Simulation summary

According to PBEsol, the band of the antisymmetric C-H stretch of CH2 bonded to C and Zn (one mode per cell) at the reacting site after the step O-SiMe3* + ZnEt2 → O-ZnEt* + SiMe3Et (earlier: SiMe3(NMe2) binds at O-H and loses NMe2 as HNMe2) on α-cristobalite SiO2(101) with 4.9 single silanols per nm² (1.6 nm² cell) (remark: not checked against measurements; the product may have lower forms) has an out-of-plane IR intensity per cell of 1.2 km/mol. According to rev-vdW-DF2, the reaction Rh(hfac)(CO)2* → Rh(CO)2* + hfac* on Rh(211) precovered with 11.2 B per nm² (1.78 nm² cell, hfac: hexafluoroacetylacetonate) (remark: this method missed its lab check on clean surfaces' barriers; the surface itself rearranges; DFT didn't follow the whole path) has an activation energy from the adsorbed reactant of 0.79 eV and an Ea,app (from the gas-phase reactant) of -2.48 eV.